Simulation summary

Calculations on Cu2ZnSnSe3S (space group No. 1) with r2SCAN meta-GGA yield a root-mean-square displacement of copper atoms along a at 298 K of 0.132 angstrom, a u_rms(Cu) along b at 298 K of 0.130 angstrom, a √⟨u_c²⟩ of Cu at 298 K of 0.130 angstrom, a root-mean-square displacement of zinc atoms along a at 298 K of 0.115 angstrom, a u_rms(Zn) along b at 298 K of 0.115 angstrom and a √⟨u_c²⟩ of Zn at 298 K of 0.114 angstrom.